Calculated properties

According to HSE06@PBE, CsLiZnF4 (P4/mmm) (at 6 GPa) has a calculated minimum direct energy gap of 7.873 eV.
According to PBE, CoCuIn3 (P3m1) ((11-20) in-plane biaxial strain of +2%, no out-of-plane cell relaxation) has a ⟨dNN⟩ of 2.692 angstrom, a distance from indium to the closest atom in its first coordination shell of 2.661 angstrom and a d_max from In to its first coordination shell of 3.441 angstrom.
At the LDA level, CdZn2Te3 (P3m1) shows a modulus of rigidity (Hill average) of 21.15 GPa, a VRH Young's modulus of 55.82 GPa, an elastic stiffness c11 of 82.92 GPa, an elastic stiffness c12 of 36.02 GPa and an elastic stiffness c13 of 32.93 GPa.
According to rSCAN, ordered CdS0.2Se0.8 (R3m) ((001) biaxial strain, ε = +1%) has an atomic volume of 29 Å3/atom.
According to HSE03, perovskite LaLuO3 has a calculated minimum direct energy gap of 6.175 eV. Experiment gives LaLuO3 (Pnma) an optical gap of 5.6 eV (perovskite).
According to PBE+D3, anatase-type SnO2 (+3% [001] uniaxial strain, lateral dimensions fixed) has a strain energy Es of 6.920 meV/atom and a stress along the uniaxial loading direction (positive for tension) of 5.485 GPa.
At the MACE-MPA-0 (machine-learned potential) level, ordered In0.75Ga0.25P (Amm2) (C2 configuration) shows an atomic volume of 25 Å3/atom.
According to WC, Ge2Ga2Te5 (P-3m1) (remark: doubtful: it includes the strain energy of another functional's geometry) has a ΔHf of -0.1 eV/atom.
According to r²SCAN, CoNiCu2 (Pmm2) has a D(E) averaged from about 0.2 eV below to about 0.2 eV above EF of 0.661 states/eV per atom, a mean Fermi velocity ⟨vF⟩ of 3.727 10⁵ m/s, a spin polarization around the Fermi energy of -48.51 % and a highest spin magnetic moment among all atomic sites of 1.974 μ_B.
According to SevenNet-l3i5+D3(BJ) (machine-learned potential), ordered W0.5Mo0.5SSe (P3m1) ((0001) biaxial strain, ε = -1.2%) has a strain energy Es of 3.921 meV/atom and a ⟨σ∥⟩ (tension positive) of -2.846 GPa.
At the PBE level, ordered In0.25Sc0.25Al0.5N (P3m1) shows an atomic volume of 13 Å3/atom.
At the PBEsol level, CoCdB2 (Amm2) (pressurized to 5 GPa) shows an a-axis lattice constant of 2.923 angstrom, a b-axis lattice constant of 2.705 angstrom, a c lattice constant of 10.46 angstrom, a calculated density of 7.747 g/cm^3, a ⟨dNN⟩ of 2.002 angstrom and a distance from cadmium to the closest atom in its first coordination shell of 2.619 angstrom.
According to LDA, ScGa3B3 (R3m) has a D(E) averaged from about 0.2 eV below to about 0.2 eV above EF of 0.360 states/eV per atom.
At the LDA level, InGa5N6 (Cm) (-0.5% biaxial strain in the (001) plane) shows an atomic volume of 12 Å3/atom.
According to PET-OMAD-S (machine-learned potential), SrHfCu8Ge2 (Cmmm) has a bulk modulus K of 117 GPa.
According to WC, PdHgPb4 (I422) (-1% uniaxial strain along [001]) has a D(E) averaged from about 0.2 eV below to about 0.2 eV above EF of 0.407 states/eV per atom.
At the PBE level, CdPb4Se5 (I-4m2) shows an atomic volume of 39 Å3/atom.
According to r²SCAN, ordered CsTa0.5Nb0.5O3 (P4/mmm) has a bulk modulus K of 188 GPa.
At the PBE level, GeSi5C5Sn (P3m1) ((0001) biaxial strain, ε = +0.5%) shows a calculated Eg of 0.0 eV.
According to PBEsol, NaBa4Sb3O (I4/mcm) has a directional harmonic mean hole mass ⟨1/mh*⟩⁻¹ of 0.673 mₑ.
At the PET-OMat-S (machine-learned potential) level, ordered InP0.5Sb0.5 (P3m1) (P3m1-ordered, unlike-pair fraction 38%) shows a bulk modulus K of 44 GPa.
At the vdW-DF-cx level, ordered Hf0.5Ti0.5O2 (I-4m2) (pressurized to 10 GPa) (remark: without LO-TO splitting) shows a highest Γ-point phonon frequency of 730 1/cm.
According to PBE, 4H-ZnS ((0001) biaxial strain, ε = -1.5%) has an a-axis lattice constant of 3.791 angstrom, a c lattice constant of 12.71 angstrom, a calculated density of 4.093 g/cm^3, a ⟨dNN⟩ of 2.338 angstrom, a distance from zinc to the closest atom in its first coordination shell of 2.338 angstrom and a d_max from Zn to its first coordination shell of 2.356 angstrom. In experiments on unstrained ZnS (4H, P63mc), a = 3.82, c = 12.48 Å. In experiments on unstrained ZnS (phase not stated), the density is 4100 kg/m³ (Ag-activated scintillator).
According to r²SCAN, CaZrO3 (Cm) ((010) biaxial strain, ε = -2.4%) has an a-axis lattice constant of 13.75 angstrom, a b-axis lattice constant of 3.428 angstrom, a c lattice constant of 8.252 angstrom, a calculated density of 4.674 g/cm^3, a ⟨dNN⟩ of 2.084 angstrom and a distance from zirconium to the closest atom in its first coordination shell of 1.935 angstrom. As measured, unstrained CaZrO3 (perovskite type, Pnma) has a density of 4.621 g/cm³ (X-ray cell volume).